DFT results

r2SCAN ΔSCF on r2SCAN+rVV10 geometries gives a surface Co atom (bonded to H and 9 Co; level with the adsorbate-free surface's top heavy atom; one of 2 alike) beside reacted SiH3Cl (split into ClH2Si (on Co) and H (on Co)) on bare Co(0001) surface (coverage 1.19 per nm²) (remark: its lab check passed, but had no case like this; its calibration, in a metal, may not carry over; other products may be lower; about the mean of a spin-split line) a Co 2p3/2 core-level binding energy (CLBE, Fermi-level reference, aligned to one measured peak) of 778.39 eV.